First-principles data

Crystal & Case & Method & Remark & R/R_Cu for a Cu reference with 1 nm liner at 10 nm trench width & R/R_Cu for a Cu reference with 1 nm liner at 20 nm trench width & R/R_Cu for a Cu reference with 1 nm liner at 50 nm trench width \\
\hline
polycrystalline MnP-type NiSi interconnect line with no liner & AR = 2 (depth/width), T = 295 K, fully diffuse walls (p = 0), grain size equal to line width & r2SCAN + a Boltzmann-Landauer line model & not checked against measurements; some of the line model's inputs missed their lab checks; the comparison may favor copper; the grain boundaries' resistance may not be converged; the grain boundaries' resistance may depend on the cell & 3.15 & 4.05 & 4.80 \\
polycrystalline silver line, fcc, with a 1 nm non-conducting liner & AR = 2 (depth/width), T = 295 K, fully diffuse walls (p = 0), grain size equal to line width & r2SCAN + a Boltzmann-Landauer line model & not checked against measurements; some of the line model's inputs missed their lab checks; the comparison may favor copper; the grain boundaries' resistance may not be converged; the grain boundaries' resistance may depend on the cell & 1.16 & 1.15 & 1.12 \\
a polycrystalline CsCl-type RhAl interconnect line with no liner & trench twice as deep as wide, 295 K, diffuse walls, grains as long as the conductor is wide & r2SCAN + a Boltzmann-Landauer line model & not checked against measurements; some of the line model's inputs missed their lab checks; the comparison may favor copper; the grain boundaries' resistance may not be converged & 4.72 & 5.37 & 4.92 \\